DFT results

According to r2SCAN, AuSn (P63/mmc) (NiAs-type structure, in shear on (0001) along [2-1-10], other stresses relaxed) has a small-strain shear modulus of 27.6 GPa.